Calculated properties

crystal & space group & lab value & theory & result \\
\hline
Mg9Ge5 & R-3 & - & r²SCAN & formation energy -0.27 eV per atom \\
monoclinic BaIrO3 & C2/m & - & r²SCAN & interband ε2 (3 eV) 1.9; interband ε2 (5 eV) 4.4 \\
Rb2Cr2O(AsO4)2 & Pnma & - & HSE & sizes of the largest moments within atomic spheres (Cr) 2.42 μB \\
Sr3Ca3As4P2 & P-62m & - & HSE & calculated band gap 0.73 eV \\
Sc2Mg3Ag2 & C2/m & - & r²SCAN & states at the Fermi level 0.68 per eV per atom \\
LiFePO4 & Pnma & refractive index = 1.695 (triphylite, at 589 nm, middle principal value), refractive index = 1.696 (triphylite, at 589 nm, least principal value) & r2SCAN+U shifted to the HSE06 gap & refractive index at 589 nm (along a) 1.68; refractive index at 589 nm (along b) 1.74; refractive index at 589 nm (along c) 1.75 \\
Pd4PtSn & Cmmm & - & r²SCAN & elastic constant (C11) 228 GPa; elastic constant (C12) 167 GPa; elastic constant (C13) 149 GPa; elastic constant (C22) 220 GPa; elastic constant (C23) 172 GPa; elastic constant (C33) 223 GPa \\
PdSbS & Pca21 & - & r²SCAN & volume 20.3 Å³ per atom \\
ScZrRu & Ima2 & - & r²SCAN & colour CIELAB (L*) 78; colour CIELAB (a*) 1; colour CIELAB (b*) -1; colour CIELAB (C*) 1 \\
Ag2Mn3O8 & C2/m & - & r2SCAN+U & shear modulus 46.5 GPa; Young's modulus 125 GPa; Poisson ratio 0.35; density 5.77 g/cm³; hydrostatic bulk modulus 133 GPa; universal anisotropy index 1.8 \\
CuAuZn2 & Pmmn & - & r²SCAN & absorption of a small sphere in water (400 to 700 nm) 24 μm²/μm³; absorption of a small sphere in water (700 to 1350 nm) 1.3 μm²/μm³ \\
SrNiRhCu & R3m & - & r²SCAN & mean Bader charge (Sr) 1.37 e; mean Bader charge (Ni) -0.27 e; mean Bader charge (Rh) -0.84 e; mean Bader charge (Cu) -0.26 e \\